Q: What does rev-vdW-DF2//r2SCAN+rVV10 give for the reaction GeH3CH3(g) → GeH2CH3* + H* (dissociative adsorption) at neighbouring atoms of two dimers in one row (bare Si and bare Si) on clean Si(001) 2×1 (2.36 nm² surface cell) (remark: not checked against measurements)?
A: The precursor-state adsorption energy before reaction (negative = bound) is -0.59 eV and the reaction energy at the most stable site found, from separated reactants to product is -1.91 eV.